{"formula": "amorphous InGaZnO4 (cooled at 3 K/ps)", "case": "O atom (neighbours Ga at 1.87 Å (which has 5 O), In at 2.10 Å (5 O), In at 2.12 Å (4 O); 2.5 Å from the defect) at an O vacancy holding two H (charge 0; as two H on metals; the missing O was bonded to 3 In and 1 Zn; nearest metals Zn at 1.9 Å, In at 2.2 Å, In at 2.2 Å, In at 2.3 Å and Ga at 3.1 Å)", "xc": "DFT (r2SCAN)", "remark": "not checked against measurements; a learned potential made the glass; with the core hole its sign may differ", "O 1s binding energy shift without final-state effects, relative to the O average in the defect-free film [eV]": -0.04, "ΔE_B(O 1s, initial state) with respect to the same site in the defect-free cell [eV]": 0.57}